We ran r²SCAN+D3(BJ) on CsRbHfCl2I4 [Cm] and found that its calculated energy band gap is 2.7 eV.

We ran LMBJ on BiSbSTe2 [No. 8] (-1% uniaxial strain along [010]) and found that its calculated energy band gap is 0.8 eV.

When Pt2CdZn [No. 47] (on the lattice of Pt2AgZn) is calculated with hybrid DFT (HSE06), the calculated energy band gap is 0.0 eV.

When Cd2Sn2BiAs3 [No. 5] is calculated with hybrid DFT (HSE06), the calculated energy band gap is 0.0 eV.

We ran rev-vdW-DF2 on BaSr3H4N4 [Imm2] and found that its calculated energy band gap is 1.0 eV.

When MgZn3S2Te2 [C2] is calculated with evGW0@r²SCAN, the calculated energy band gap is 3.1 eV.

When AlBN2 [No. 6] (+0.75% biaxial strain in the (100) plane) is calculated with HSEsol, the calculated energy band gap is 2.5 eV.

When TiAuZnGa [No. 47] is calculated with hybrid DFT (HSE06), the calculated energy band gap is 0.0 eV.

We ran DFT (LDA) on TaMoW6 [No. 65] and found that its calculated energy band gap is 0.0 eV.

We ran DFT (PBEsol) on BaSi6N8O [No. 44] (at 6 GPa) and found that its calculated energy band gap is 4.3 eV.

We ran DD-RSH-CAM on In2AlP2As [No. 8] (at 1.5 GPa) and found that its calculated energy band gap is 1.8 eV.

When Ag2Zn [No. 69] is calculated with hybrid DFT (HSE06), the calculated energy band gap is 0.0 eV.